Calculated properties

We ran GAM on Pt substituting for Cu in MgTiCu4In2 (P4/mmm) (1 in 16) and found that its density of states N(E) averaged over approximately EF ± 0.4 eV is 0.371 states/eV per atom.
We ran DFT (LDA) on a (100) slab of PtCoSr₂O₆ (I4/m) (5.2 Å film) and found that its magnetization M is 0.27 Bohr magnetons per atom.
When a neutral palladium-site vacancy in PdPtRuTa (Pmmm) (32-atom cell, from the pure elements) is calculated with BEEF-vdW (remark: doubtful: it includes the strain energy of another functional's geometry), the formation energy E_f is 2.03 eV.
We ran DFT-HSE06 on a (010) slab of ZnIrLa (Pnma) (8.3 Å film) and found that its WF is 2.97 eV.
When a neutral Ta vacancy in Ti2TaNbC4 (R-3m) (32-atom cell, from the pure elements) is calculated with BEEF-vdW (remark: doubtful: it includes the strain energy of another functional's geometry), the formation energy E_f is 6.28 eV.
As measured, InAgS2 (I-42d) has a band gap of 1.87 eV (chalcopyrite, direct). When tetragonal InAgS₂ is calculated with RS-DDH, the calculated maximum gap around the Fermi energy is 1.564 eV and the calculated E_LUMO − E_HOMO is 1.564 eV.
When a neutral gallium-site vacancy (next to 1 In and 3 S) in Ga₄In₄S₃Se₅ (P3m1) (48-atom cell) is calculated with r2SCAN+D3(BJ) (remark: doubtful: the moment doesn't fit the electron count, so bands are partly filled on this k-mesh), the net spin magnetic moment per cell is 0.625 μ_B and the largest single-site spin moment (m_max) is 0.051 μ_B.
We ran PBEsol+DMFT on a (110) slab of ZnCoMn₂ (about 8 Å thick, with Mg for the outermost Zn) and found that its largest screened d-shell local moment in the paramagnetic phase is 3.577 μ_B and its largest instantaneous d-shell moment m_inst is 3.712 μ_B.
We ran optB88-vdW on PdCo₄ (R3̄m) and found that its magnetization M is 1.37 Bohr magnetons per atom.
We ran r2SCAN+SOC on the (110) surface of CsPSSe2 (Immm) (22.7 Å film) (remark: doubtful: it includes the strain energy of another functional's geometry) and found that its surface energy σ is 0.08 J m⁻².
When the (100) surface of LaPtAlSi2 (I4mm) (6.5 Å film) is calculated with DFT-r2SCAN, the calculated E_gap is 0.00 eV.
We ran DFT-PBEsol on a (001) slab of NiTlO₃ (Pnma) (5.2 Å film) and found that its calculated E_gap is 0.00 eV.